First-principles data

Compound; System; Functional; Remark; Result
atomic H adsorbed on Ru(0001) precovered with 11.8 Si per nm²; 1.02 nm² cell; rev-vdW-DF2; "the surface itself rearranges; the layer rearranges into a lower form than its reference"; "Bader charge on the adsorbate (net) -0.63 e; work-function difference between the surface with and without the adsorbate -0.08 eV; maximum harmonic vibrational wavenumber of the adsorbate 2075 cm-1"
MoO(C2H4)F3 adsorbed on the Mo(110) surface; -; rev-vdW-DF2; -; "Bader charge on the adsorbate (net) -2.18 e; change in work function due to adsorption of one adsorbate per 1.12 nm² 0.36 eV; maximum harmonic vibrational wavenumber of the adsorbate 3004 cm-1"